MgS$_2$ (C2/m) | DFT (PBE) | bulk elastic modulus: 55 GPa
ordered Ge$_{0.2}$Si$_{0.8}$C (I$\bar{4}$m2), uniaxial strain ∥ [110]: +1.2% | GFN1-xTB (tight binding) | E(ε) − E(0): 1.219 meV/atom | uniaxial stress (tension positive): 2.863 GPa
AgNaClBr (R3m), (0001) biaxial strain, ε = +1.5% | PET-OMat-S (machine-learned potential) | E(ε) − E(0): 1.373 meV/atom | average in-plane stress (σ$_{xx}$ + σ$_{yy}$)/2 (tensile > 0): 0.588 GPa
NaBiO2 (R-3m) | MACE-MPA-0 (machine-learned potential) | isotropic shear modulus μ (Hill approximation): 30.96 GPa | Hill Young's modulus E$_H$: 79.41 GPa | elastic tensor component C$_{11}$: 134.2 GPa | elastic tensor component C$_{12}$: 53.54 GPa | elastic tensor component C$_{13}$: 28.50 GPa | elastic tensor component C$_{33}$: 82.36 GPa
GdNa$_3$Br$_6$ (R3), uniaxial strain ∥ [0001]: +0.75% | DFT (PBE) | theoretical electronic band gap: 2.2 eV
3R-MoS$_2$, (0001) biaxial strain, ε = +0.5% | r2SCAN meta-GGA | electron band mass: 0.64 mₑ [observed: MoS2 (P63/mmc): electron mass 0.85 m_e (approximate, electron-doped surface layer, density of order 1e13 cm-2, ARPES)]
SnSb2Te4, sheet | DFT (PBEsol) | electron affinity χ: 4.3 eV
Zn5Se2Te3 (I-4m2), +3% uniaxial strain along [001] | PET-OMat-S+D3(BJ) (machine-learned potential) | E(ε) − E(0): 2.861 meV/atom | uniaxial stress (tension positive): 1.223 GPa
GaScO$_3$ (Cm) | HSE03 | theoretical min. direct gap: 4.425 eV
TiSnBa$_2$O$_6$ (P4/mmm), (110) biaxial strain, ε = -0.5% | DFT (PBEsol) (remark: doubtful) | reciprocal of the direction-averaged inverse hole effective mass: 1.137 mₑ
Zn$_5$MgO$_6$ (Cm), -3% strain along [100], no Poisson relaxation | DFT (PBEsol) | mean nearest-neighbor separation: 1.951 Å | shortest bond length from Zn to its first coordination sphere: 1.950 Å | distance from Zn to its farthest first-shell neighbor: 1.974 Å
WMoS$_2$Se$_2$ (P3m1) | DFT-LDA | ΔE$_f$: -0.9 eV/atom